CuAlSe$_2$ (copper aluminum selenide) (space group #33) by DFT (r2SCAN) => shear modulus 31 GPa, Young's modulus 81 GPa
MoF$_3$ (molybdenum(III) fluoride) (space group #167), transition: Néel by r2SCAN+U fit to orders, mean field => mean-field Néel temperature by the fit to orders 57 K